Simulation summary

r2SCAN on HSE06 geometries gives a N-on-O substitution complexed with a Si-on-Hf substitution in ferroelectric orthorhombic hafnium oxide (charge 0, spin 1/2, on the O site with 3 Hf at a mean 2.10 Å, about C1 symmetry, nucleus: Hf with 6 O at 2.11 to 2.29 Å and 1 N at 2.29 Å, 2.29 Å from the atom with the most spin) (remark: this charge is never the stable one; the electron may be partly the host's own; the isotropic part lacks core polarization) a Hf-177 isotropic HFCC of -25.3 MHz and an axial part (A∥ − A_iso)/2 of the ¹⁷⁷Hf hyperfine tensor of -0.67 MHz.